Calculated properties

[DFT (r2SCAN)] YCu2Zn10 (#69): interband ε2 (3 eV) = 18, interband ε2 (5 eV) = 5.7